Calculated properties

DFT (r2SCAN) run on SnGeSiO6 [P312, #149] finished: shear modulus = 144 GPa, Young's modulus = 363 GPa
DFT (r2SCAN) run on HgAsP [P4_12_12, #92] finished: volume = 25.0 Å³/atom